Formula & Space group & Case & Functional & Remark & Result \\
\hline
SrLaAg2Sb2 & P-3m1 & - & PET-MAD-S 1.6 (machine-learned potential) & - & wavenumber of the lowest-lying optical phonon at the Brillouin zone centre (negative if imaginary) 40.70 cm⁻¹ \\
2H-ScCuO$_2$ & - & -2% uniaxial deformation along [0001] & DFT-PBEsol & without LO-TO splitting & highest Γ-point phonon frequency 770 cm⁻¹ \\
ZrNbRe2 & #123 & shear strain of +3.38% between the [100] and [001] directions & optB88-vdW & - & density of states within about 0.2 eV of the Fermi energy 0.623 states/eV per atom; avg. Fermi velocity v$_F$ 5.205 10⁵ m/s \\
InSnTe3 & P-31m & - & rVV10 & - & C$_{33}$ 29.36 GPa; C$_{44}$ 4.60 GPa; VRH Poisson's ratio 0.329 \\
Hf$_2$MoNi & P4/mmm & - & SCAN & - & average volume per atom 16.6 Å³ per atom \\
In$_2$TaAsO$_8$ & Cmmm & - & DFT-PBEsol & doubtful & ε$_∞$ (isotropic average) 5.258; n$_∞$ (orientational average) 2.293 \\
HfIn$_2$Ga & I$\bar{4}$m2 & - & DFT-HSE06 & without LO-TO splitting & highest Γ-point phonon frequency 177 cm⁻¹ \\
Rb$_2$Li$_2$PbO$_4$ & C2/m & - & DFT (LDA) & - & calculated bandgap energy 1.53 eV \\